Simulation summary

- TiWIr6 in P-6m2, #187: SevenNet-0 (machine-learned potential) B0 316 GPa
- Sc8ZrN6 in R-3, at 4.5 GPa: HSE12s density of states within about 0.4 eV of the Fermi energy 0.285 states/eV per atom
- Ca2AlCrF10 in P-1, at 6 GPa: HSE03 largest atomic spin magnetic moment 2.851 μB
- CsMgBiBr6 in P-31c, #163: PET-MAD-S 1.6 (machine-learned potential) average volume per atom 40 Å^3/atom
- TiMo4 in C2/m: optB88-vdW density of states within about 0.2 eV of the Fermi energy 0.632 states/eV per atom
- Be2Ge2P3As in C2, #5: PET-MAD-S 1.6 (machine-learned potential) average volume per atom 18 Å^3/atom
- Ca2LuRuO6 in C2/m, #12: PBEsol average volume per atom 12 Å^3/atom
- Cu2Ge2PBi3 in C2, #5: PBEsol average volume per atom 26 Å^3/atom
- BaCdSn2O6 in R32, #155: SevenNet-l3i5 (machine-learned potential) lowest zone-centre optic mode frequency (negative when imaginary) -106.5 cm⁻¹
- AlB2N2P in P3m1, #156: PET-OMAD-S (machine-learned potential) lowest zone-centre optic mode frequency (negative when imaginary) 112.5 cm⁻¹
- KSrAs in P4/nmm, #129, using the KSrSb cell parameters: TASK electron effective mass m* 0.33 m_0
- CaCuP in Amm2, #38: PBEsol (remark: doubtful: it relaxed to a cell whose proportions differ from the given one's by over 8%) heat of formation -0.9 eV/atom